DFT results

corundum (Al<sub>2</sub>O<sub>3</sub>), P replacing Al, charge -1, spin 1/2, about C3 symmetry, nucleus: Al with 6 O at 1.84 to 1.98 Å, 3.19 Å from the atom with the most spin, mean of 3 alike / r2SCAN on HSE06 geometries (remark: the isotropic part lacks core polarization) / isotropic ²⁷Al hyperfine coupling a: 1.08 MHz / axial ²⁷Al hyperfine coupling b (A∥ = a + 2b): 0.66 MHz
wurtzite AlN (P6<sub>3</sub>mc), P replacing N, charge +3, spin 1/2, about C1 symmetry, nucleus: Al with 3 N at 1.83 to 1.86 Å and 1 P at 2.49 Å, 2.49 Å from the atom with the most spin / hybrid DFT (HSE06) (remark: a lower, rearranged state exists; the isotropic part lacks core polarization) / isotropic ²⁷Al hyperfine coupling a: -1.83 MHz / axial ²⁷Al hyperfine coupling b (A∥ = a + 2b): 6.65 MHz